First-principles data

Crystal; System; Theory; Remark; Result
beta-Si3N4; germanium-vacancy pair (Ge_Si–Vac_N), charge -1, on the N site with 3 Si at 1.73 to 1.74 Å; r2SCAN; such values missed their lab check; "N 1s XPS binding energy shift from the pristine host (initial-state approximation, one atom 3.1 Å away from the defect center) -0.35 eV; N 1s XPS binding energy shift from the pristine host (initial-state approximation, one atom 3.5 Å away from the defect center) -0.70 eV; N 1s XPS binding energy shift from the pristine host (initial-state approximation, one atom 3.8 Å away from the defect center) -0.88 eV"
AlN; phosphorus dopant on an aluminum site, charge -2; r2SCAN; such values missed their lab check; "average change in nitrogen 1s binding energy from its perfect-crystal value for 2 atoms 1.8 Å from the defect center (initial-state approximation) -0.40 eV; N 1s XPS binding energy shift from the pristine host (initial-state approximation, one atom 2.6 Å away from the defect center) -2.16 eV; N 1s XPS binding energy shift from the pristine host (initial-state approximation, one atom 2.9 Å away from the defect center) -2.62 eV; nitrogen 1s initial-state core-level shift (CLS) in binding energy with respect to the pristine crystal, for the one atom with the lower value among 2 inequivalent types 3.2 Å from the center of the defect -0.94 eV; N 1s BE(defective) − BE(pristine), initial state only, 2-atom mean for the higher-valued of 2 kinds of site at 3.2 Å from the defect centre -0.81 eV; average change in nitrogen 1s binding energy from its perfect-crystal value for 2 atoms 4.7 Å from the defect center (initial-state approximation) -1.21 eV"
GaN; boron-vacancy pair (B_Ga–Vac_Ga), charge -3; r2SCAN; such values missed their lab check; "N 1s XPS binding energy shift from the pristine host (initial-state approximation, one atom 1.1 Å away from the defect center) -2.40 eV; average change in nitrogen 1s binding energy from its perfect-crystal value for 2 atoms 2.3 Å from the defect center (initial-state approximation) -0.89 eV; nitrogen 1s initial-state core-level shift (CLS) in binding energy with respect to the pristine crystal, for the one atom with the lower value among 2 inequivalent types 2.7 Å from the center of the defect -2.60 eV; initial-state chemical shift of the nitrogen 1s binding energy, referenced to the perfect lattice, for the atom with the higher value of 2 distinct kinds lying 2.7 Å from the centre of the defect -2.53 eV; N 1s XPS binding energy shift from the pristine host (initial-state approximation, one atom 3.2 Å away from the defect center) -0.90 eV; N 1s XPS binding energy shift from the pristine host (initial-state approximation, one atom 3.5 Å away from the defect center) -2.49 eV"